DFT results

compound & symmetry & system & theory & surface electron affinity [eV] \\
\hline
monoclinic Ir$_2$O$_{12}$Y$_5$ & No. 12 & (100) slab, terminated by 2 Y, with 2 O beneath, from the bulk band edges & HSE06 & 2.44 \\